DFT results

We ran RPBE ΔSCF on r2SCAN+rVV10 geometries on an I atom (bonded to 3 Cu of the surface; one of 2 alike) of intact adsorbed SiH2I2 on clean Cu(111) (coverage 1.14 per nm²) (remark: not checked against measurements; partly dissociated, with a bond stretched by over 18%; at best metastable, as a reacted form is lower) and found that its core-level I 3d5/2 binding-energy shift (relative to I bonded to Si in gaseous SiH2I2, after adding the adsorbate-free surface's work function) is -2.26 eV.
When an O atom (bonded to 3 In; to 4 In without the defect; 3.72 Å from the defect) at an O vacancy (charge +2; the missing O was bonded to 4 In; nearest metals In at 2.5 Å, In at 2.6 Å, In at 2.6 Å, In at 2.8 Å and In at 3.3 Å) in In2O3 in the amorphous state is calculated with LAK on r2SCAN geometries (remark: such values missed their lab check; a learned potential made the glass), the quadrupole coupling C_Q of ¹⁷O is 4.70 MHz.
We ran r2SCAN-D4//PBE0-D3(BJ) on the gas-phase reaction Al(CH3CH(CH2)CH3)2(CH2CHCH2) → Al(CH3CH(CH2)CH3)(CH2CHCH2)(CH3) + CH3CHCH2 (remark: not checked against measurements) and found that its reaction enthalpy at 298 K is 77.1 kJ/mol.
When the band of the bend of OH bonded to two Al (the 3rd highest in wavenumber of 4 such; 2 modes per cell) at the reacting site after the step O-H* + Hf(MeCp)2Me(OMe) → O-Hf(MeCp)2(OMe)* + CH4 on hydroxylated (0001) surface of α-Al2O3 at a bridging OH coverage of 15.3 nm⁻² (1.4 nm² cell) is calculated with DFT-PBEsol (remark: not checked against measurements; the product may have lower forms; less sure, as it couples to atoms that were held), the infrared intensity (per cell, field normal to the surface) is 53 km/mol.
When the gas-phase reaction Co(CO)2(NO)(NMe3) → Co(CO)2(NO) + NMe3 is calculated with a collision-limit estimate on ωB97M(2)//PBE0-D3(BJ) (remark: not checked against measurements), the log10 of an upper bound on the high-pressure rate constant in s⁻¹ (200 °C) is 3.1, the log10 of an upper bound on the high-pressure rate constant in s⁻¹ (300 °C) is 5.9 and the log10 of an upper bound on the high-pressure rate constant in s⁻¹ (400 °C) is 7.9.
We ran B2GP-PLYP-D3(BJ)//ωB97X-D3(BJ) on gaseous Rh(O2CH)2⁺ (singlet, cation of: bis(formato)rhodium) (remark: a ground state's spin is unsure) and found that its electronic energy of the triplet relative to the singlet is 0.01 eV.
When 90° Shockley partials in cubic GaSb (F-43m) (Burgers vector 1/6⟨112⟩, line along ⟨110⟩, glide plane (111), core structure: glide set, with the single-period reconstruction, dipole array with cores 21 Å apart) is calculated with DFT (r2SCAN) (remark: not checked against measurements; the cell has little or no gap, so it may not be converged), the shortest Ga-Sb bond (at the Sb core) is 2.60 Å, the longest Ga-Sb bond (at the Sb core) is 2.76 Å and the Sb-Sb bond length (at the Sb core) is 3.10 Å.
When an isolated Cs⁰–Os⁰ atom pair (lowest electronic state found, relative to the separate atoms) is calculated with scalar-relativistic ωB97M-V (remark: not checked against measurements), the interaction energy (0.4 Å apart) is 8793.6 eV, the interaction energy (0.45 Å apart) is 6109.6 eV, the interaction energy (0.5 Å apart) is 4399.5 eV, the interaction energy (0.6 Å apart) is 2444.0 eV, the interaction energy (0.7 Å apart) is 1411.0 eV and the interaction energy (0.8 Å apart) is 841.1 eV.
When tetrakis(ethylmethylamido)hafnium adsorbed on a full inhibitor layer of ethanol (bound by EtOH → C2H5O* + ½ H2; 5.7 per nm²), less one molecule per cell, on clean Ru(0001) (1.57 nm² cell, gas at 10 Pa) is calculated with transition-state theory on r2SCAN+rVV10 (remark: not checked against measurements; with estimated vibrations), the log10 of the equilibrium fractional coverage by the intact molecule, ignoring reactions (250 °C) is -9.8.
When gaseous Co(OH)2⁺ (quintet, cation of: dihydroxocobalt) is calculated with ωB97X-D3(BJ), the Co-O distance (center to ligand) is 1.680 Å and the O-Co-O angle is 179 degrees.
When tricarbonyl(trimethylenemethane)ruthenium adsorbed on a full inhibitor layer of aniline (bound by aniline + OH* → C6H6N* + H2O; 4.2 per nm²), less one molecule per cell, on Cu2O(100) with 5.6 bridging OH per nm² (a model of copper's native oxide) (1.43 nm² cell, gas at 10 Pa) is calculated with transition-state theory on r2SCAN+rVV10 (remark: not checked against measurements; with estimated vibrations), the log10 of the equilibrium fractional coverage by the intact molecule, ignoring reactions (250 °C) is -8.0.
We ran ωB97X-D3(BJ) on the reactant complex of the gas-phase abstraction Ga(C2H5)3 + OH → Ga(CH3CH)(C2H5)2 + H2O (doublet) and found that its entropy at 298 K and 1 bar relative to the separated reactants is -125.5 J/(mol K), its Ga-O distance (additional bond between the two reactants) is 1.82 Å, its Ga-O Mayer bond order (additional bond between the two reactants) is 1.08, its total Hirshfeld charge on the first reactant's atoms is 0.29 e and its net spin population on the first reactant's atoms is 0.97.
When the aqueous oxidation of the Si-H bond of Si(NH2)3-H (a cluster model of hydrogen-rich nitride or polysilazane) by peracetic acid (3 further explicit waters, etchant at 1 mol/L, multistep oxidation) is calculated with ωB97M-V/C-PCM//B3LYP-D4 (remark: this method missed its lab check; the change with temperature is unreliable; probably overstates the barrier, as another protonated group would leave first), the log10 of the Eyring rate per bond in s⁻¹ (80 °C, 1 mol/L of etchant) is 4.0.
When an isolated Ni⁰–Au⁰ atom pair (lowest electronic state found, relative to the separate atoms) is calculated with scalar-relativistic PBE0 (remark: not checked against measurements), the interaction energy (0.8 Å apart) is 445.5 eV, the interaction energy (0.9 Å apart) is 267.5 eV, the interaction energy (1 Å apart) is 165.4 eV, the interaction energy (1.1 Å apart) is 103.9 eV, the interaction energy (1.2 Å apart) is 65.70 eV and the interaction energy (1.3 Å apart) is 41.48 eV.
We ran DFT-PBEsol on hexagonal PtBaSb (P-6m2) (r2SCAN structure) (remark: without dispersion, so weakly bound layers or chains may lie too far apart) and found that its mean Fermi velocity is 6.30 ×10⁵ m/s.
We ran LAK on r2SCAN geometries on a Ga atom (with a share of the trapped electrons; neighbours O at 1.85, 1.86 and 1.97 Å; nearest metal Ga at 2.67 Å; 1.67 Å from the defect) at an O vacancy (charge 0; the missing O was bonded to 2 Ga and 1 Zn; nearest metals Ga at 1.6 Å, Ga at 1.7 Å, Zn at 2.6 Å, Ga at 3.3 Å and Zn at 3.5 Å) in amorphous InGaZnO4 with a low mass density of 5.24 g cm⁻³ (remark: such values missed their lab check; a learned potential made the glass) and found that its quadrupole coupling C_Q of ⁷¹Ga is 10.0 MHz and its field-gradient asymmetry η is 0.12.